DFT results

According to PET-OMat-S (machine-learned potential), WTi4C5 (R-3m) (+3.6% uniaxial deformation along [0001], cell otherwise fixed) has a strain-induced change in total energy of 18.87 meV/atom and a uniaxial normal stress (compression negative) of 16.19 GPa.

According to DFT (r2SCAN), SnPb2SiGe4 (Amm2) (-1.5% biaxial strain in the (010) plane) has a strain-induced change in total energy of 4.579 meV/atom and an average in-plane stress (σxx + σyy)/2 (tensile > 0) of -1.705 GPa.

According to PET-OMat-S (machine-learned potential), alpha-quartz SiO2 (P3121) (-3% biaxial strain in the (0001) plane, other dimensions held) has a strain-induced change in total energy of 7.763 meV/atom and an average in-plane stress (σxx + σyy)/2 (tensile > 0) of -3.176 GPa.

At the rigid-ion Morse (force field) level, SrCu2O2 (I4_1/amd) (+2% biaxial strain in (110), no Poisson relaxation) (remark: doubtful: it relaxed to a cell whose proportions differ from the given one's by over 8%) shows a strain-induced change in total energy of 5.765 meV/atom and an average in-plane stress (σxx + σyy)/2 (tensile > 0) of 3.173 GPa.